LDA (VWN) gives CdSrSSe (#160) a directional harmonic mean hole mass ⟨1/m_h*⟩⁻¹ of 0.516 mₑ.
vdW-DF3-opt1 predicts that L12 Al₃Ta has a mean density of states in a window of roughly ±0.2 eV centred on E_F of 0.556 states/eV per atom and an average Fermi velocity of 5.652 10⁵ m/s.